First-principles data

hexagonal Cr2GeC (space group P6_3/mmc) by DFT-r2SCAN => lowest optical phonon frequency at Γ -264 cm-1, ω_max(Γ) without LO-TO splitting 670 cm-1
Co3Ni4Pt (space group P4/mmm) by DFT-r2SCAN => lowest optical phonon frequency at Γ 66 cm-1, ω_max(Γ) without LO-TO splitting 284 cm-1
orthorhombic Fe2ThGeC (space group Cmcm) by DFT-r2SCAN => lowest optical phonon frequency at Γ 87 cm-1, ω_max(Γ) without LO-TO splitting 731 cm-1
monoclinic Mg2BO4H (space group P2_1) by r2SCAN+rVV10 => lowest optical phonon frequency at Γ 95 cm-1, highest Γ-point phonon frequency including LO–TO splitting 3588 cm-1